DFT results

Compound, Space group, Case, Theory, Remark, Result
indium gallium zinc oxide, R3m, "Co substitutional on Ga, ordered model, neutral, 2 unpaired electrons, averaged over directions", HSE06 (partly with r²SCAN force constants) + T-matrix and Boltzmann transport, "the same calculation in r2SCAN missed its lab check; leaves out scattering by the defect's spin or reorientation; the real, disordered material conducts heat much less well", critical defect concentration for a 10% drop in κ_L at 300 K 8.1e+20 cm^-3
carbon, Fd-3m, "substitutional B, charge -1, no free-carrier scattering", PBEsol (partly with r²SCAN force constants) + T-matrix and Boltzmann transport, the same calculation in r2SCAN missed its lab check on dopants that give free carriers, critical defect concentration for a 10% drop in κ_L at 300 K 7.8e+19 cm^-3
4H-silicon carbide, -, "Cu substitutional on C, 4H polytype, quasi-cubic (k) C site, charge +3, Cu relaxed off the site, no free-carrier scattering, averaged over directions", HSE06 (partly with r²SCAN force constants) + T-matrix and Boltzmann transport, "the same calculation in r2SCAN missed its lab check on dopants that give free carriers; the defect's scattering is probably a little low; may not be converged in the phonon mesh; from a small supercell, whose images affect the defect strongly", critical defect concentration for a 10% drop in κ_L at 300 K 1.9e+18 cm^-3; critical defect concentration for a 50% drop in κ_L at 300 K 3.1e+19 cm^-3
germanium, -, "substitutional Li, charge -3, Li relaxed off the site, like an interstitial beside a vacancy, no free-carrier scattering", HSE06 (partly with r²SCAN force constants) + T-matrix and Boltzmann transport, "the same calculation in r2SCAN missed its lab check on dopants that give free carriers; rough, as its electronic state depends on the k-points; rough, as an atom is too loosely held to be harmonic", critical defect concentration for a 10% drop in κ_L at 300 K 3.2e+18 cm^-3; critical defect concentration for a 50% drop in κ_L at 300 K 4.8e+19 cm^-3
zinc-blende boron nitride, -, "As interstitial, charge +3, no free-carrier scattering", HSE06 (partly with r²SCAN force constants) + T-matrix and Boltzmann transport, the same calculation in r2SCAN missed its lab check on dopants that give free carriers; the defect's scattering is probably a little low, critical defect concentration for a 10% drop in κ_L at 300 K 1.4e+18 cm^-3; critical defect concentration for a 50% drop in κ_L at 300 K 2.3e+19 cm^-3
sapphire (alumina), -, "Hf substitutional on Al, neutral, 1 unpaired electron, averaged over directions", r²SCAN + T-matrix and Boltzmann transport, this method missed its lab check; leaves out scattering by the defect's spin or reorientation; may not be converged in the phonon mesh, critical defect concentration for a 10% drop in κ_L at 300 K 1.4e+19 cm^-3; critical defect concentration for a 50% drop in κ_L at 300 K 2.8e+20 cm^-3
gallium arsenide, -, "Mn substitutional on Ga, charge -1, 5 unpaired electrons, no free-carrier scattering", r²SCAN + T-matrix and Boltzmann transport, this method missed its lab check on dopants that give free carriers; the defect's scattering is probably a little low; leaves out scattering by the defect's spin or reorientation, critical defect concentration for a 10% drop in κ_L at 300 K 2.7e+19 cm^-3; critical defect concentration for a 50% drop in κ_L at 300 K 4.4e+20 cm^-3